Computed values

[MN12-SX] ordered In0.25Al0.75P0.5Sb0.25As0.25 (Cm, monoclinic): computed E_gap = 1.4 eV
[LDA] Sn2AgSb (P4/mmm, tetragonal): computed E_gap = 0.0 eV
[HSE] AlHgCuTe3 (Cm, monoclinic): computed E_gap = 1.1 eV
[BLYP] Zr4N3 (Cmmm), +2.4% biaxial strain in the (001) plane: computed E_gap = 0.0 eV
[HSE] TiNi7 (P-6m2), on the lattice of VNi7: computed E_gap = 0.0 eV
[HSE] InCu2BTe4 (I-4, tetragonal): computed E_gap = 1.6 eV
[BEEF-vdW] ordered Hg0.8Zn0.2Se0.4Te0.6 (R3m, rhombohedral), +3% shear strain between [0001] and [1-100]: computed E_gap = 0.0 eV
[HSE] Ir4Nb3HfCa2 (C222, orthorhombic), at 6 GPa: computed E_gap = 0.0 eV
[LDA] Sc4H11F (Cm): computed E_gap = 0.0 eV
[HSE03] BiRuBa2O6 (Fm-3m, cubic) (remark: not the ground state): computed E_gap = 1.1 eV
[r²SCAN] Y6AlN7 (I4/mmm), on the lattice of Sc6AlN7: computed E_gap = 0.0 eV
[r²SCAN] Ta3V7FeAl (P3m1): computed E_gap = 0.0 eV
[GGA-PBEsol] MnCa2O3 (Immm, orthorhombic), +3.6% uniaxial strain along [010], other dimensions held: computed E_gap = 1.5 eV
[DD-RSH-CAM] C6H2F4O2 (P21/c), at 1 GPa: computed E_gap = 6.6 eV
[PBEsol+DMFT] Cu3FeC6N6 (P-31m, trigonal), on the lattice of FeAg3C6N6: computed E_gap = 0.0 eV
[HSE] Ga7N3Sb2As2 (P1, triclinic): computed E_gap = 0.7 eV